Simulation summary

A two-dimensional crystal of rhombohedral lead mercury selenide (PbHgSe2) [R3m] (1 layer thick) was studied in PBEsol+D3 (remark: doubtful), where its electron affinity χ equals 5.3 eV. Te-site P (P(Te)) (site 1 of 5) in a sheet of BiSb3SeTe5 (20% P doping) was studied in DFT-PBE (remark: doubtful), where its WF equals 5.1 eV. Within DFT-PBE, the (110) surface of antifluorite Na2Se [Fm-3m] (14.5 Å film) is found to have a calculated direct band gap of 2.023 eV. A neutral P vacancy defect (Vac(P)) in trigonal manganese(II) metaphosphate [P-31m] (supercell of 27 atoms) was studied in DFT-PBEsol, where its M_tot per cell equals 10 μB and its maximum site-projected spin moment equals 2.954 μB. the tetragonal intermetallic WMo2 (1 1 0) surface [I4/mmm] (film 4.4 angstroms in thickness) was studied in PET-OMat-S (machine-learned potential), where its surface formation energy equals 2.8 J m⁻². In the lab, TiO2 (phase not stated) shows an ionisation energy of 7.3 eV. the orthorhombic titanium(IV) oxide (0 1 0) surface [Pnma] (film 3.8 angstroms in thickness) was studied in HSE03, where its ionisation energy equals 8.7 eV. Within DFT (LDA), a neutral Ti-on-Sn antisite in TiSnSe4 [P-3m1] (24-atom cell, from the pure elements) (remark: doubtful: it includes the strain energy of another functional's geometry) is found to have a formation enthalpy of -2.1 eV. S-site Sb (Sb(S)) in a sheet of hafnium(IV) sulfide (4.17% Sb doping) was studied in DFT-PBE, where its distance between the outermost atomic planes equals 3.491 Å, its average distance from the dopant site to its 3 nearest neighbors equals 2.989 Å and its relative variation of the area per atom equals 0.007 %. Within DFT (r2SCAN), the (10-10) surface of Mn2P [P-62m] (20.8 Å film) (remark: doubtful) is found to have a WF of 4.1 eV. Within CHGNet 0.3.0 (machine-learned potential), the tetragonal intermetallic Ti4AgCu (1 1 0) surface [P4/mmm] (film 4.1 angstroms in thickness) is found to have a surface formation energy of 1.3 J m⁻². A (0 1 0) slab of orthorhombic gallium aluminum arsenide (Ga2AlAs3) [Imm2] (film 6.1 angstroms in thickness) was studied in HSE06@PBE, where its calculated direct band gap equals 1.455 eV. A two-dimensional crystal of monoclinic Ga3TeSe2 [Cm] (2L) was studied in PBE0@PBE, where its calculated band gap equals 2.5 eV. the tetragonal In2GaPAs2 (1 0 0) surface [I-4m2] (film 8.4 angstroms in thickness) was studied in DFT-PBE, where its surface formation energy equals 0.5 J m⁻². Within DFT-PBE, a neutral O vacancy defect (Va(O)) (site 2 of 3) in monoclinic Li4SbVO6 [C2] (relative to the pure elements, supercell of 36 atoms) (remark: doubtful) is found to have a formation enthalpy of 3.6 eV. Within DFT (r2SCAN), a film, in (001) orientation, of intermetallic TiCu2 (film thickness ~9 Å, plane indexed on the ordered lattice) is found to have a WF of 4.7 eV. Within DFT (r2SCAN), a neutral N vacancy defect (Vac(N)) (site 6 of 8) in monoclinic GeSi2N4 [Pm] (supercell of 28 atoms) (remark: doubtful) is found to have a M_tot per cell of 0.499 μB and a maximum site-projected spin moment of 0.152 μB. the δ′-Al3Li (1 1 1) surface [Pm-3m] (film 16.3 angstroms in thickness) was studied in DFT-PBE, where its mean NN distance equals 2.813 Å, its slab thickness between the outermost nuclei equals 14.23 Å and its separation of the closest pair of atoms equals 2.789 Å. Within DFT-PBE, a neutral native N interstitial (N(i)) in orthorhombic scandium indium nitride (Sc4InN5) [Immm] (supercell of 30 atoms) is found to have a M_tot per cell of 1 μB and a maximum site-projected spin moment of 0.218 μB. In experiments on bulk SiO2 (quartz, P3121), the band gap is 9.0 eV (approximate). the α-quartz silicon(IV) oxide (0001) surface (film 10.9 angstroms in thickness) was studied in HSE06@PBE, where its calculated band gap equals 5.7 eV. Measurements on LaC2 (I4/mmm) find a formation enthalpy of -17 kcal/mol (298 K). Within PBE+D3(BJ), CaC2-type lanthanum carbide (remark: doubtful: it includes the strain energy of another functional's geometry) is found to have an E_f of -0.2 eV atom⁻¹. Within DFT (r2SCAN), orthorhombic Sn4SiGe5 [Imm2] is found to have a lattice constant a of 4.246 Å, a cell parameter along the b axis of 4.251 Å and a lattice constant c of 30.20 Å. Within DFT-PBEsol, Al-site Cd (Cd(Al)) in trigonal silver thioaluminate [P3m1] (substituted fraction x = 1/9) is found to have a lattice constant a of 3.532 Å, a lattice constant c of 6.734 Å, an average distance from the dopant site to its 6 nearest neighbors of 2.614 Å and a relative change in mean atomic volume of 1.831 %. Within DFT-PBE, C-site N (N(C)) in trigonal Y3C2I [P-3m1] (substituted fraction x = 1/8) is found to have a substitution energy of -2.5 eV. P-site Si (Si(P)) in monoclinic InPS4 [C2] (biaxial ε_∥ = +0.75% on (100), doping level 1/5) was studied in DFT-PBEsol (remark: doubtful), where its M_tot per cell equals 0.474 μB and its maximum site-projected spin moment equals 0.046 μB.